Calculated properties

[optB88-vdW] Ba9Ga4 [I4/m, #87] (remark: doubtful: it includes the strain energy of another functional's geometry): E_form = -0.32 eV atom⁻¹